DFT results

Crystal  Space group  Case  Functional  Remark  Result
CaAg2GeSi  No. 107  -  SevenNet-l3i5 (machine-learned potential)  -  c44 23.93 GPa; ν (Hill average) 0.353; polycrystalline longitudinal sound velocity 4.154 km/s; shear sound speed (polycrystalline) 1.980 km/s; Debye temperature (elastic) 243.6 K
Ca2CdI6  No. 162  -  HSE06+D3(BJ)  -  theoretical largest eigenvalue gap in the neighborhood of the Fermi level 3.478 eV; theoretical E_LUMO − E_HOMO 3.478 eV
KAs2  No. 12  cesium on the potassium site, 1 in every 12 substituted  HSE06 hybrid DFT  doubtful: it includes the strain energy of another functional's geometry  substitution energy E_sub 0.08 eV
Ni6In2SnSb (11-20)  No. 187  thickness t = 8.3 Å  GGA-PBEsol  -  workfunction 4.66 eV
Ta2Au (010)  No. 69  thickness t = 10.6 Å  r2SCAN meta-GGA  -  electronic density of states near the Fermi level (within about 0.2 eV) 0.800 states/eV per atom
InGaNAs  No. 25  neutral interstitial gallium, supercell of 32 atoms  r2SCAN+SOC  -  electronic density of states near the Fermi level (within about 0.4 eV) 0.144 states/eV per atom
Rh2ZnSn4  No. 166  neutral interstitial tin, 28-atom supercell, elemental reference states  optPBE-vdW  doubtful: it includes the strain energy of another functional's geometry  defect formation energy 1.56 eV
SnGe11  No. 5  indium on the germanium site (site 4 of 6), 1 in every 22 substituted  r2SCAN meta-GGA  -  substitution energy E_sub 0.55 eV